Computed values

When Se$_2$S (P2/c) (temperature: 900, bands: hse06, carriers: electrons, doping: 19) is calculated with AMSET without the carriers' screening of phonons (r2SCAN's bands fitted to HSE06's, with spin-orbit coupling), the Fröhlich scattering rate for electrons in the pristine material at 900 K is 17.4 per ps.
We ran AMSET without the carriers' screening of phonons (r2SCAN's bands fitted to HSE06's, with spin-orbit coupling) on the lithium copper arsenide LiCuAs$_2$ (Pna2$_1$) (temperature: 900, bands: hse06, carriers: electrons, doping: 19) and found that its Fröhlich scattering rate for electrons in the pristine material at 900 K is 58.2 per ps and its Seebeck coefficient calculated with AMSET at 900 K and an electron concentration of 10¹⁹ cm⁻³ is -452 μV K⁻¹.